{"compound": "RbMgCrF₆ (rubidium magnesium chromium fluoride)", "space_group": "P312", "system": "manganese at the chromium position, substituted fraction x = 1/6", "method": "r²SCAN", "substitutional energy [eV]": 1.26}
{"compound": "Ag2CdSiSe4", "space_group": "I-42m", "system": "Sb substituting for Cd, 1 in 4", "method": "BEEF-vdW", "remark": "doubtful", "total spin moment per cell [μB]": 0.273, "maximum site-projected spin moment [μB]": 0.066}